Simulation summary

1. CaZnTeO5 in C2/c: EV93 electron band mass 0.39 m0
2. Ba3Sr2CaSi2Cl4 in C2: hybrid DFT (HSE06) (remark: doubtful) electron band mass 0.47 m0